When monoclinic Mg₂HgZnSeTe₃ in Pm, monoclinic is calculated with PBEsol, the V/N is 30 Å3/atom.
We ran LDA on tetragonal Be₂CuScTe₄ in I4̄2m, tetragonal and found that its V/N is 25 Å3/atom.